{"formula": "hexagonal Sc3Pt2Sn3(10-10)", "sg": "P-62m", "case": "thickness t = 19.3 Å", "xc": "HISS", "density of states within about 0.2 eV of the Fermi level [states/eV per atom]": 0.362}
{"formula": "monoclinic Ca3Zn2Si4(010)", "sg": "C2/m", "case": "thickness t = 8.2 Å", "xc": "r2SCAN meta-GGA", "density of states within about 0.2 eV of the Fermi level [states/eV per atom]": 0.361}
{"formula": "tetragonal ordered ZrIn0.5Al0.5", "sg": "P4/mmm", "xc": "r2SCAN meta-GGA", "density of states within about 0.2 eV of the Fermi level [states/eV per atom]": 0.655, "mean Fermi velocity [10⁵ m/s]": 4.258}
{"formula": "tetragonal CaAuCuGe2(100)", "sg": "I-4m2", "case": "thickness t = 4.2 Å", "xc": "HSE06 hybrid DFT", "remark": "doubtful", "density of states within about 0.2 eV of the Fermi level [states/eV per atom]": 0.306}